At the DFT-r2SCAN level, orthorhombic AgCs$_3$ (space group Cmcm, orthorhombic) (no spin) shows a V/N of 79.5 Å^3/atom.
According to r²SCAN+rVV10, monoclinic As$_2$AuCuTe$_2$ (space group P2$_1$/c, monoclinic) has a V/N of 23.9 Å^3/atom.
At the r²SCAN+rVV10 level, a (001)-oriented surface of orthorhombic PbPtS$_3$ (space group Pnma, orthorhombic) shows an ionization potential of 4.89 eV.
According to DFT-r2SCAN, ZnPbP8 (space group Cmcm) has a V/N of 26.7 Å^3/atom.
At the DFT-r2SCAN level, a (110)-oriented surface of cubic BCaNi$_3$ (space group Pm-3m, cubic) shows a γ$_{surf}$ of 1.62 J/m^2.
At the DFT-r2SCAN level, a (0001)-oriented surface of trigonal Mg$_3$O$_2$Sc$_9$ (space group P-3m1, trigonal) shows a γ$_{surf}$ of 1.22 J/m^2.
At the DFT-r2SCAN level, rhombohedral Co$_3$Ni$_2$ (space group R-3m, rhombohedral) shows a shear elastic modulus of 105 GPa and an E of 271 GPa.
According to r²SCAN+rVV10, monoclinic AsRb$_3$Te$_3$ (space group C2/c, monoclinic) (temperature: 300) has a maximum directional lattice thermal conductivity at 300 K from the Boltzmann transport equation with r2SCAN of 0.34 W m-1 K-1, an average lattice thermal conductivity κ$_L$ at 300 K without isotope scattering (Boltzmann transport equation, r2SCAN) of 0.29 W m-1 K-1, a four-phonon contribution to the total scattering rate of heat-carrying phonons at 300 K (BTE, r2SCAN) of 13.0 %, a κ-weighted median phonon MFP (r2SCAN, BTE, 300 K) of 6.9 nm, a lattice thermal conductivity κ$_a$ at 300 K from r2SCAN BTE calculations of 0.30 W m-1 K-1 and a phonon thermal conductivity along b at 300 K from r²SCAN Boltzmann transport calculations of 0.25 W m-1 K-1.
At the DFT-r2SCAN level, cubic Hf$_4$N$_3$ (space group I-43m, cubic) shows a shear elastic modulus of 119 GPa and an E of 304 GPa.
According to DFT-r2SCAN, a (01-15)-oriented surface of rhombohedral CGaNSi (space group R3m, rhombohedral) (remark: may be polar) has a γ$_{surf}$ of 3.14 J/m^2.
According to r²SCAN+U, monoclinic Co$_2$La$_3$NbO$_9$ (space group P2$_1$/c, monoclinic) (temperature: 300) has a r2SCAN+U BTE 4ph share of heat-carrying phonon scattering at T = 300 K of 4.0 % and a mean free path at which the normalized cumulative κ$_{ph}$ reaches 0.5 at 300 K in r²SCAN+U BTE calculations of 26.7 nm.
According to r²SCAN+U, tetragonal La$_2$NpO$_4$S (space group P4/mmm, tetragonal) (remark: the magnetic order is undecided) has a net spin moment of 0.38 μB per atom.
According to DFT-r2SCAN, rhombohedral BaSnTe$_2$ (space group R-3m, rhombohedral) has a net spin moment of 0.00 μB per atom.
According to DFT-r2SCAN, SmNiC₂ (100) (space group Amm2, No. 38) (no spin) has a γ$_{surf}$ of 1.87 J/m^2.
At the Boltzmann equation in r²SCAN level, orthorhombic La$_2$S$_5$Sn (space group Pbam, orthorhombic) (temperature: 300) shows an average lattice thermal conductivity at 300 K from the Boltzmann transport equation with r2SCAN of 2.19 W m-1 K-1, a r2SCAN phonon thermal conductivity κ$_{ph}$ in the direction of poorest heat conduction at 300 K of 1.37 W m-1 K-1, a lattice thermal conductivity anisotropy κ$_{max}$/κ$_{min}$ at 300 K (r2SCAN) of 2.5, a mean fractional phonon linewidth ⟨Γ/ω⟩ at T = 300 K from r²SCAN of 2.4 % and a wave-like tunneling fraction of the lattice thermal conductivity at 300 K from the Boltzmann transport equation with r2SCAN of 9.15 %.
According to Meep, on r²SCAN+U with the gap of HSE06, monoclinic Al$_2$CrO$_8$Ti$_2$ (space group Pc, monoclinic) has a wire-grid PER at 193 nm of 27.6 dB and a pass-axis transmittance of the wire grid at 193 nm of 31 %.
At the DFT-r2SCAN level, monoclinic Ir$_2$Li$_2$NiZn (space group Cm, monoclinic) shows a ρ of 11.22 g/cc, a cohesive energy (E$_{coh}$) of 4.13 eV per atom and an electronic DOS g(E$_F$) of 0.566 per eV per atom.
According to HSE06 with spin-orbit coupling where it matters, over all directions, orthorhombic AlAsSi$_8$ (space group Pmn2$_1$, orthorhombic) has an electron band mass of 0.33 m_e.
According to DFT-r2SCAN, the (103) surface of CdZnSb3As (space group P41) (remark: may be polar) has a γ$_{surf}$ of 0.41 J/m^2.
At the r²SCAN+U level, trigonal Ir$_2$Ni$_3$O$_{18}$Pt$_3$Rh$_4$ (space group P3, trigonal) shows a formation energy with respect to competing phases of 120 meV/atom.
According to DFT-r2SCAN, the (103) surface of CaNi2Si2 (space group I4/mmm) (no spin) has a vacuum work function of 3.84 eV.
At the DFT-r2SCAN level, Hf3GeO8 (space group P-43m) (remark: without LO-TO splitting) shows a highest Γ-point phonon frequency of 761 cm^-1.
According to strained cells' stresses (r²SCAN+rVV10), orthorhombic GePtTe (space group Pca2$_1$, orthorhombic) (temperature: 600, bands: hse06, carriers: holes, doping: 19) has a longitudinal (P-wave) modulus fed into AMSET of 223 GPa.
According to DFT-r2SCAN, cubic GeHfPd (space group F-43m, cubic) has a formation energy per atom of -0.78 eV per atom.
At the r²SCAN+rVV10 level, cubic OSc$_2$Zn$_2$ (space group Fd-3m, cubic) shows a K$_0$ of 86 GPa.
At the AMSET, without screening, in r²SCAN with spin-orbit coupling level, LiTiPtIn (space group F-43m) (temperature: 600, carriers: holes, doping: 19) shows an AMSET-calculated hole mobility μ$_h$ at 600 K of 11 cm² V⁻¹ s⁻¹, a thermoelectric power from AMSET for 10¹⁹ holes/cm³ at 600 K of 642 μV K⁻¹ and an AMSET-calculated p-type power factor maximized over carrier concentration at 600 K of 85.0 μW/(cm K²).
At the r²SCAN's bands fitted to HSE06's (with spin-orbit coupling) level, AgCuB2Se4 (space group P2221) (temperature: 900, bands: hse06, carriers: electrons, doping: 19) shows an E$_g$ used (HSE06+SOC) of 2.41 eV.
At the DFT-r2SCAN level, orthorhombic As$_2$CdGe$_3$P$_4$Zn$_2$ (space group Fdd2, orthorhombic) shows a formation energy per atom of -0.22 eV per atom.
According to r²SCAN+D4, orthorhombic B$_3$MoW$_2$ (space group Cmcm, orthorhombic) has a formation energy per atom of -0.46 eV per atom.
At the AMSET without the carriers' screening of phonons (r²SCAN's bands fitted to HSE06's, with spin-orbit coupling) level, monoclinic SrTe$_4$Y$_2$ (space group P2/m, monoclinic) shows an AMSET-calculated hole mobility μ$_h$ at 600 K of 17 cm² V⁻¹ s⁻¹, an AMSET-calculated p-type power factor maximized over carrier concentration at 600 K of 4.5 μW/(cm K²), a thermoelectric power from AMSET for 10¹⁹ holes/cm³ at 600 K of 289 μV K⁻¹, a maximum p-type thermoelectric figure of merit at 600 K (assumed κ$_L$) of 0.18, an AMSET hole mobility along the second-best axis at 600 K of 21 cm² V⁻¹ s⁻¹ and an intrinsic hole–polar-phonon scattering rate at 600 K of 227.1 per ps.
According to Boltzmann equation in r²SCAN, with Se's mass set to 127.6, orthorhombic Al$_4$As$_3$CuSeTe (space group Imm2, orthorhombic) (temperature: 300, mass of: Se, mass: 127.6) has a κ$_l$,avg (300 K, BTE, r2SCAN, mass of one element modified) of 11.65 W m-1 K-1, a phonon thermal conductivity κ$_{ph}$ in the highest-κ direction at 300 K, from the Boltzmann equation with r2SCAN and a modified mass for one element of 14.87 W m-1 K-1, a r2SCAN BTE phonon thermal conductivity κ$_{ph}$ in the direction of poorest heat conduction at 300 K, with one element assigned a different mass of 5.63 W m-1 K-1, a κ$_L$,max/κ$_L$,min at 300 K (r²SCAN, BTE, mass of one element modified) of 2.64, an isotopically pure average lattice thermal conductivity at 300 K (r2SCAN, BTE, one element's mass changed) of 11.91 W m-1 K-1 and an average frequency-normalised phonon broadening at 300 K from Boltzmann transport in r2SCAN with a modified mass for one element of 0.68 %.
At the DFT (r²SCAN) level, monoclinic Cu$_2$O$_8$Ti$_3$ (space group C2/m, monoclinic) (start: r²SCAN) shows a r2SCAN mean-field band gap underlying one-shot GW of 1.16 eV.